Crystal  Symmetry  Case  Theory  Result
MgZn5S6  C222  -3% uniaxial strain along [001], other dimensions held  M05  calculated smallest direct gap 4.562 eV; median energy of the optical transitions 8.741 eV
Co2CuIn2  I4/mmm, No. 139  ε_[100] = -2.4%, uniaxial  PBEsol  lattice constant c 16.60 Å; density 9.371 g/cm³; mean distance to the nearest neighbour 2.606 Å; shortest distance from Co to its first shell of neighbours 2.418 Å; longest distance from Co to its first shell of neighbours 3.015 Å; mean transverse strain 1.123 %
MgCdZn2S4  R3m  -  PET-OMAD-S (machine-learned potential)  bulk modulus 65 GPa
Ba2PtO2F2  I4/mmm, No. 139  -  r2SCAN  density 7.366 g/cm³; mean distance to the nearest neighbour 2.390 Å; lattice constant a 4.147 Å; mean distance from the Pt site to its 4 nearest neighbours 2.073 Å